an isolated pair of neutral Ge and Se atoms, lowest electronic state found, spin-unrestricted by scalar-relativistic r2SCAN -> net number of unpaired spins at a separation of 0.25 Å 0.00, net number of unpaired spins at a separation of 0.3 Å 2, net number of unpaired spins at a separation of 0.35 Å 2, net number of unpaired spins at a separation of 0.4 Å 2, net number of unpaired spins at a separation of 0.45 Å 2, net number of unpaired spins at a separation of 0.5 Å 2
isolated system of one neutral manganese atom and one neutral tin atom, lowest-energy state found, separate α and β spatial orbitals by scalar-relativistic r2SCAN -> net number of unpaired spins at a separation of 0.8 Å 1, net number of unpaired spins at a separation of 1 Å 5, net number of unpaired spins at a separation of 1.2 Å 3, net number of unpaired spins at a separation of 1.5 Å 5, net number of unpaired spins at a separation of 1.6 Å 5
isolated system of one neutral beryllium atom and one neutral sulfur atom, lowest-energy state found, separate α and β spatial orbitals by scalar-relativistic LDA (remark: unlike r2SCAN's) -> net number of unpaired spins at a separation of 0.07 Å 0.00
isolated system of one neutral chlorine atom and one neutral zirconium atom, lowest-energy state found, separate α and β spatial orbitals by scalar-relativistic CCSD(T) (remark: less sure, as one determinant describes the pair poorly; unlike r2SCAN's) -> net number of unpaired spins at a separation of 2 Å 1
isolated system of one neutral silicon atom and one neutral tungsten atom, lowest-energy state found, separate α and β spatial orbitals by scalar-relativistic r2SCAN -> net number of unpaired spins at a separation of 1.3 Å 4, net number of unpaired spins at a separation of 1.4 Å 4, net number of unpaired spins at a separation of 1.5 Å 4, net number of unpaired spins at a separation of 1.6 Å 4, net number of unpaired spins at a separation of 1.8 Å 4, net number of unpaired spins at a separation of 2 Å 2
isolated system of one neutral nickel atom and one neutral lutetium atom, lowest-energy state found, separate α and β spatial orbitals by scalar-relativistic Hartree-Fock (remark: unlike r2SCAN's) -> net number of unpaired spins at a separation of 0.4 Å 3, net number of unpaired spins at a separation of 0.9 Å 3
an isolated pair of neutral He and Cl atoms, lowest electronic state found, spin-unrestricted by scalar-relativistic r2SCAN -> net number of unpaired spins at a separation of 0.25 Å 1, net number of unpaired spins at a separation of 0.3 Å 1, net number of unpaired spins at a separation of 0.35 Å 1, net number of unpaired spins at a separation of 0.4 Å 1, net number of unpaired spins at a separation of 0.45 Å 1, net number of unpaired spins at a separation of 0.5 Å 1
isolated system of one neutral neon atom and one neutral mercury atom, lowest-energy state found, separate α and β spatial orbitals by scalar-relativistic r2SCAN -> net number of unpaired spins at a separation of 2 Å 0.00, net number of unpaired spins at a separation of 2.2 Å 0.00, net number of unpaired spins at a separation of 2.4 Å 0.00, net number of unpaired spins at a separation of 2.6 Å 0.00, net number of unpaired spins at a separation of 2.8 Å 0.00, net number of unpaired spins at a separation of 3 Å 0.00
an isolated pair of neutral N and In atoms, lowest electronic state found, spin-unrestricted by scalar-relativistic r2SCAN -> net number of unpaired spins at a separation of 0.45 Å 0.00, net number of unpaired spins at a separation of 0.5 Å 0.00, net number of unpaired spins at a separation of 0.6 Å 0.00, net number of unpaired spins at a separation of 0.7 Å 0.00, net number of unpaired spins at a separation of 0.8 Å 0.00, net number of unpaired spins at a separation of 0.9 Å 0.00
isolated system of one neutral calcium atom and one neutral rhenium atom, lowest-energy state found, separate α and β spatial orbitals by scalar-relativistic r2SCAN -> net number of unpaired spins at a separation of 1.3 Å 1, net number of unpaired spins at a separation of 1.4 Å 1, net number of unpaired spins at a separation of 1.5 Å 1, net number of unpaired spins at a separation of 1.6 Å 1, net number of unpaired spins at a separation of 1.8 Å 3, net number of unpaired spins at a separation of 2 Å 3
isolated system of one neutral argon atom and one neutral potassium atom, lowest-energy state found, separate α and β spatial orbitals by scalar-relativistic r2SCAN (remark: spin-contaminated, so the true ground state's may differ) -> net number of unpaired spins at a separation of 0.15 Å 1, net number of unpaired spins at a separation of 0.7 Å 1, net number of unpaired spins at a separation of 1 Å 1
isolated system of one neutral nitrogen atom and one neutral lutetium atom, lowest-energy state found, separate α and β spatial orbitals by scalar-relativistic MP2 (remark: less sure, as one determinant describes the pair poorly; unlike r2SCAN's) -> net number of unpaired spins at a separation of 1.1 Å 2, net number of unpaired spins at a separation of 1.2 Å 2, net number of unpaired spins at a separation of 1.4 Å 0.00
isolated system of one neutral iron atom and one neutral rhenium atom, lowest-energy state found, separate α and β spatial orbitals by scalar-relativistic r2SCAN -> net number of unpaired spins at a separation of 1.3 Å 3, net number of unpaired spins at a separation of 1.4 Å 3, net number of unpaired spins at a separation of 1.5 Å 3, net number of unpaired spins at a separation of 1.6 Å 3, net number of unpaired spins at a separation of 1.8 Å 3, net number of unpaired spins at a separation of 2 Å 7
an isolated pair of neutral Be and Mn atoms, lowest electronic state found, spin-unrestricted by scalar-relativistic r2SCAN (remark: spin-contaminated, so the true ground state's may differ) -> net number of unpaired spins at a separation of 2 Å 5, net number of unpaired spins at a separation of 2.2 Å 5
isolated system of one neutral xenon atom and one neutral thallium atom, lowest-energy state found, separate α and β spatial orbitals by scalar-relativistic CCSD(T) (remark: less sure, as one determinant describes the pair poorly; unlike r2SCAN's) -> net number of unpaired spins at a separation of 0.8 Å 3
isolated system of one neutral aluminum atom and one neutral xenon atom, lowest-energy state found, separate α and β spatial orbitals by scalar-relativistic LDA (remark: unlike r2SCAN's) -> net number of unpaired spins at a separation of 0.45 Å 3